Computed values

When the reaction Mo(NtBu)2(NMe2)2 → Mo(NtBu)2(NMe2)* + NMe2* (Mo(NtBu)2(NMe2)2 = bis(tert-butylimido)bis(dimethylamido)molybdenum) at a full inhibitor layer of acetylacetone (enol) (bound by Hacac → C5H7O2* + ½ H2; 3.4 per nm²), less one molecule per cell, on bare TiN(100) slab (1.78 nm² supercell) is calculated with optB88-vdW//r²SCAN+rVV10 (remark: not checked against measurements; an unconfirmed saddle), the TS energy relative to separated reactants is 1.44 eV, the activation barrier relative to the adsorbed state is 2.44 eV and the inhibitor-induced shift in transition-state energy (inhibited minus uninhibited surface, each at its best site) is 4.06 eV.